Ruddlesden-Popper Ba2SnO4, -1% [110] uniaxial strain / HSE / theoretical band gap: 4.41 eV
orthorhombic BN (Fmm2), under an applied pressure of 0.5 GPa / GW (G0W0 from HSE06) / theoretical band gap: 5.37 eV; vs lab value: BN (hexagonal, P63/mmc) at ambient pressure: band gap 6.4 eV (approximate)
tetragonal CsKLi2Te2 (P4mm) / GGA-PBEsol / theoretical band gap: 2.17 eV
tetragonal HfTiZnIn (P4mm) / HSE03 / theoretical band gap: 0.00 eV
LiAgSe (F-43m) / HSEsol / theoretical band gap: 1.13 eV
tetragonal MgZn3Zr4Rh4 (I4mm), -2.4% strain along [001], no Poisson relaxation / HSE12s / theoretical band gap: 0.00 eV
orthorhombic LaFeRhSi2 (F222) / HSE / theoretical band gap: 0.00 eV
Ge8Si7C (R3m) / HISS / theoretical band gap: 0.00 eV
cubic ordered Hg0.25Mg0.75Se (P-43m) / MS0 / theoretical band gap: 1.84 eV
Pb3CdSnS5 (R3m), +0.5% uniaxial strain along [0001] / r²SCAN / theoretical band gap: 0.57 eV
Rb2KNbO4 (I-42m) / TM / theoretical band gap: 2.98 eV
orthorhombic Hg2ZnTe3 (Imm2) / GGA-PBEsol / theoretical band gap: 0.00 eV